DFT results

According to transition-state theory on r²SCAN+rVV10, MoO2Cl2 adsorbed on a full inhibitor layer of butylamine (bound by BuNH2 → C4H11N*; 1.7 per nm²) on a-Si3N4 with an areal density of 4.3 per nm² for NH2 and 4.3 per nm² for NH (1.16 nm² surface unit cell) (remark: not checked against measurements; one patch of a glass that a learned potential made; the slab has a lower form; with estimated vibrations) has a Arrhenius activation energy of molecular desorption (400 °C) of 1.75 eV, a log10 of the prefactor of molecular desorption in s⁻¹ (400 °C) of 16.9, a log10 of the rate constant of molecular desorption in s⁻¹ (250 °C) of 0.1, a log10 of the rate constant of molecular desorption in s⁻¹ (400 °C) of 3.9 and a log10 of the rate constant of molecular desorption in s⁻¹ (550 °C) of 6.2.
At the r²SCAN + SOC level, Al3CuLa (space group I4mm) (crystal structure from r2SCAN) shows a mean Fermi velocity of 7.75 ×10⁵ m/s.